Simulation summary

| Compound | Space group | System | Functional | Remark | Result |
|---|---|---|---|---|---|
| orthorhombic TaPd₂ (010) | #71 | 7.7 Å thick | HSE06 | - | near-Fermi-level density of states (DOS, window half-width ≈ 0.2 eV) 0.567 states/eV per atom |
| orthorhombic Pb₅Sn₃Te₈ | #65 | Na-for-Pb substitution (site 3 of 3), site fraction 1/10 | PBEsol | doubtful: the cell isn't fully relaxed | ΔE_sub -0.44 eV |
| β-MnB | - | - | PBEsol+DMFT | - | largest screened d-shell local moment in the paramagnetic phase 1.134 Bohr magnetons; largest instantaneous d-shell moment m_inst 2.170 Bohr magnetons; quasiparticle mass renormalization 2.833 |
| RhGaSe₃ | - | neutral Ga vacancy in a sheet, 20-atom supercell | SCAN | - | theoretical largest energy gap near the Fermi level 0.460 eV; theoretical electronic gap between occupied and empty levels 0.032 eV |